First-principles data

YPdGa2 (space group Cmcm), r2SCAN structure, axes a < c < b; PBEsol + Boltzmann transport with a constant mean free path (remark: the same calculation in r2SCAN missed its lab check); apparent carrier density from the size of the mean Hall coefficient at 295 K 1.39 ×10²² cm⁻³; Hall mobility at 295 K per nm of mean free path 2.84 cm²/(V s)
YNiIn (space group P-62m), r2SCAN structure; LAK + Boltzmann transport with a constant mean free path (remark: the same calculation in r2SCAN missed its lab check; so anisotropic that a polycrystal's value can lie far from the mean); apparent carrier density from the size of the mean Hall coefficient at 295 K 2.71 ×10²² cm⁻³; Hall mobility at 295 K per nm of mean free path 1.67 cm²/(V s)
Ni3Mg2P (space group R-3m), r²SCAN geometry; HSE06 + Boltzmann transport with a constant mean free path (remark: the same calculation in r2SCAN missed its lab check; so anisotropic that a polycrystal's value can lie far from the mean); apparent carrier density from the size of the mean Hall coefficient at 295 K 2.88 ×10²² cm⁻³; Hall mobility at 295 K per nm of mean free path 1.98 cm²/(V s)
Cs5Hg19 (space group I4/m), r2SCAN structure; r2SCAN + Boltzmann transport with a constant mean free path (remark: this method missed its lab check); apparent carrier density from the size of the mean Hall coefficient at 295 K 0.233 ×10²² cm⁻³; Hall mobility at 295 K per nm of mean free path 5.93 cm²/(V s)
Nb5Ga13 (space group Cmmm), r2SCAN structure, axes c < a < b; LAK + Boltzmann transport with a constant mean free path (remark: the same calculation in r2SCAN missed its lab check; so anisotropic that a polycrystal's value can lie far from the mean); apparent carrier density from the size of the mean Hall coefficient at 295 K 0.794 ×10²² cm⁻³; Hall mobility at 295 K per nm of mean free path 2.79 cm²/(V s)
Ni2Ga3 (space group P-3m1), r2SCAN structure; HSE06 + Boltzmann transport with a constant mean free path (remark: the same calculation in r2SCAN missed its lab check); apparent carrier density from the size of the mean Hall coefficient at 295 K 3.40 ×10²² cm⁻³; Hall mobility at 295 K per nm of mean free path 1.45 cm²/(V s)
Zr2Sb (space group I4/mmm), r²SCAN geometry; r2SCAN + spin-orbit coupling + Boltzmann transport with a constant mean free path (remark: the same calculation in r2SCAN missed its lab check; so anisotropic that a polycrystal's value can lie far from the mean); apparent carrier density from the size of the mean Hall coefficient at 295 K 1.91 ×10²² cm⁻³; Hall mobility at 295 K per nm of mean free path 1.87 cm²/(V s)
B2 BeCu, r²SCAN geometry; LAK + Boltzmann transport with a constant mean free path (remark: the same calculation in r2SCAN missed its lab check); apparent carrier density from the size of the mean Hall coefficient at 295 K 13.6 ×10²² cm⁻³; Hall mobility at 295 K per nm of mean free path 0.723 cm²/(V s)
B20 AlPt, r²SCAN geometry; LAK + Boltzmann transport with a constant mean free path (remark: the same calculation in r2SCAN missed its lab check); apparent carrier density from the size of the mean Hall coefficient at 295 K 0.409 ×10²² cm⁻³; Hall mobility at 295 K per nm of mean free path 3.83 cm²/(V s)
Hg (space group P6/mmm), r²SCAN geometry; LAK + Boltzmann transport with a constant mean free path (remark: the same calculation in r2SCAN missed its lab check; the lattice has imaginary phonons at 295 K in one or more functionals); apparent carrier density from the size of the mean Hall coefficient at 295 K 0.491 ×10²² cm⁻³; Hall mobility at 295 K per nm of mean free path 3.44 cm²/(V s)
YNiAl (space group P-62m), r2SCAN structure; r2SCAN + spin-orbit coupling + Boltzmann transport with a constant mean free path (remark: the same calculation in r2SCAN missed its lab check; so anisotropic that a polycrystal's value can lie far from the mean); apparent carrier density from the size of the mean Hall coefficient at 295 K 13.3 ×10²² cm⁻³; Hall mobility at 295 K per nm of mean free path 0.377 cm²/(V s)
A15 V3Sb, r²SCAN geometry; LAK + Boltzmann transport with a constant mean free path (remark: the same calculation in r2SCAN missed its lab check); apparent carrier density from the size of the mean Hall coefficient at 295 K 0.645 ×10²² cm⁻³; Hall mobility at 295 K per nm of mean free path 2.83 cm²/(V s)
PtGe2 (space group Pnnm), relaxed using the r2SCAN functional, c the shortest axis and b the longest; PBEsol + Boltzmann transport with a constant mean free path (remark: the same calculation in r2SCAN missed its lab check); apparent carrier density from the size of the mean Hall coefficient at 295 K 1.12 ×10²² cm⁻³; Hall mobility at 295 K per nm of mean free path 3.44 cm²/(V s)
Cu2TlS2 (space group I4/mmm), r²SCAN geometry; HSE06 + Boltzmann transport with a constant mean free path (remark: the same calculation in r2SCAN missed its lab check; so anisotropic that a polycrystal's value can lie far from the mean); apparent carrier density from the size of the mean Hall coefficient at 295 K 1.49 ×10²² cm⁻³; Hall mobility at 295 K per nm of mean free path 1.92 cm²/(V s)
AlBaGeF (space group P4/nmm), r²SCAN geometry; PBEsol + Boltzmann transport with a constant mean free path (remark: the same calculation in r2SCAN missed its lab check; the mean Hall coefficient's sign depends on the scattering that is assumed; may not be converged; so anisotropic that a polycrystal's value can lie far from the mean; numerically unsure, as it hardly conducts in one direction); apparent carrier density from the size of the mean Hall coefficient at 295 K 0.340 ×10²² cm⁻³
In2PtSr (space group Cmcm), structure optimized with r2SCAN, axes chosen so that b > c > a; r2SCAN + Boltzmann transport with a constant mean free path (remark: this method missed its lab check); apparent carrier density from the size of the mean Hall coefficient at 295 K 3.17 ×10²² cm⁻³; Hall mobility at 295 K per nm of mean free path 1.05 cm²/(V s)